We ran DFT (PBEsol) on a Fr3FeF6(1 1 0) slab (#225) (13.5 Å film) and found that its ionisation energy is 4.83 eV. When a two-dimensional structure of InSbO3 (#148) (1 layer) is calculated with rev-vdW-DF2, the ionisation energy is 5.66 eV. We ran HSE06@PBE on the (100) surface of Li2SnO3 (Cmc21) (15.1 Å film) and found that its ionisation energy is 7.48 eV. We ran HSE06 hybrid DFT on a CsVMo2O8(10-10) slab (#164) (14.7 Å film) and found that its ionisation energy is 5.44 eV. When a trirutile MgBi2O6(0 0 1) slab (14.7 Å film) is calculated with HSE06 hybrid DFT, the ionisation energy is 7.81 eV. When a Cd3ZnS4(11-20) slab (#160) (4.0 Å film) is calculated with HISS, the ionisation energy is 7.01 eV. When a LaVO4(0 0 1) slab (#88) (8.9 Å film) is calculated with r2SCAN+SOC, the ionisation energy is 7.08 eV. When a SnSiGe2(0 1 0) slab (#26) (7.1 Å film, hydrogen-capped) is calculated with vdW-DF2, the ionisation energy is 4.63 eV. When the (110) surface of Pb3Sn2S3Se2 (I4mm) (11.8 Å film) is calculated with sX-LDA, the ionisation energy is 4.77 eV. When a neutral I vacancy in a sheet of YInI6 (32-atom cell) is calculated with WC, the ionisation energy is 4.93 eV. Experiment gives BiSeI (Pnma) an ionisation energy of 6.3 eV (approximate; BiOI contamination observed on sample surface). When a two-dimensional structure of BiSeI (#11) (3 layers) is calculated with LAK, the ionisation energy is 6.25 eV. When a CoPS(0 1 0) slab (#14) (8.0 Å film) is calculated with r2SCAN+rVV10, the ionisation energy is 5.05 eV. We ran r2SCAN+D4 on a CaAgBi(10-10) slab (#186) (4.2 Å film) and found that its ionisation energy is 4.17 eV. When a Cs2CuAuCl6(1 0 0) slab (#139) (14.2 Å film) is calculated with HSE06 hybrid DFT, the ionisation energy is 6.55 eV. We ran HSE06 hybrid DFT on the (110) surface of Cu2ZnGeS2Se2 (Pmn21) (10.0 Å film) and found that its ionisation energy is 5.62 eV. When a Cd2SnGeAs4(1 0 0) slab (#82) (12.0 Å film) is calculated with DFT (PBEsol), the ionisation energy is 4.76 eV. We ran r2SCAN meta-GGA on a GaAl3N2P2(11-20) slab (#156) (5.2 Å film) and found that its ionisation energy is 5.61 eV. We ran HISS on a Cs2CaClI3(1 0 0) slab (#71) (10.7 Å film) and found that its ionisation energy is 6.38 eV. We ran DFT (PBEsol) on a (010) film of CdGeN2 (about 14 Å thick (on the ordered crystal's own axes), with Hg for the outermost Cd) and found that its ionisation energy is 5.92 eV. When the (110) surface of Pb3Sn2Se2Te3 (C2/m) (8.3 Å film) is calculated with r2SCAN meta-GGA, the ionisation energy is 4.77 eV. We ran DFT-LDA on a chalcopyrite CdSnSb2(1 1 0) slab (4.6 Å film) and found that its ionisation energy is 5.02 eV. When a (11-20) film of HgZn2S3 (about 8 Å thick (on the ordered crystal's own axes)) is calculated with HSE06 hybrid DFT, the ionisation energy is 6.54 eV. When a ScInAl2N4(11-20) slab (#156) (8.3 Å film) is calculated with revTPSS, the ionisation energy is 4.68 eV. When a RbAg3Te2(1 1 0) slab (#12) (4.3 Å film) is calculated with TM, the ionisation energy is 4.36 eV.